Calculated properties

At the GW (G0W0@HSE06) level, SrO (P42/mnm) shows a calculated band gap of 4.3 eV. Experimentally, SrO (Fm-3m) has a band gap of 5.77 eV.
According to GGA-PBEsol, a (100)-oriented surface of orthorhombic In4GeS3 (Pmmn) (8.3 Å film) has a work function of 4.0 eV.
At the r²SCAN level, a (100)-oriented film of Fe2O3 (diiron trioxide) (about 10 Å thick, with V for the outermost Fe) shows a magnetization M of 1.3 Bohr magnetons per atom.
At the MS1 level, the Se_B defect in AlB2-type molybdenum diboride (2.78% Se) shows a N(E) within ~0.4 eV of E_F of 0.411 states/eV per atom.